1. Fe<sub>4</sub>K<sub>2</sub>O<sub>7</sub> (P-31m, #162): r²SCAN+U, Reuss's bound at 300 K bulk modulus at 300 K (Reuss average, r2SCAN+U) 121 GPa
2. MgNiO2 (R-3m): r²SCAN+U, Reuss's bound at 300 K bulk modulus at 300 K (Reuss average, r2SCAN+U) 179 GPa
3. iron(III) hydroxide (Fe(OH)<sub>3</sub>) (Cc, #9): r²SCAN+U+rVV10, Reuss's bound at 300 K bulk modulus at 300 K (Reuss average, r2SCAN+U) 58 GPa
4. NiAlCrO4 (P4122): r²SCAN+U, Reuss's bound at 300 K bulk modulus at 300 K (Reuss average, r2SCAN+U) 214.2 GPa
5. AlCrB<sub>2</sub>O<sub>6</sub> (R-3, #148): r²SCAN+U, Reuss's bound at 300 K bulk modulus at 300 K (Reuss average, r2SCAN+U) 205 GPa